DFT results

| Formula | Symmetry | Theory | Result |
|---|---|---|---|
| BaTeS | Cmcm, no. 63 | PBE | density 4.84 g/cm³; energy above competing phases 88 meV/atom; cohesive energy 3.79 eV/atom |
| MnRh2Se4 | Fd-3m, no. 227 | r²SCAN | volume 21 Å³/atom |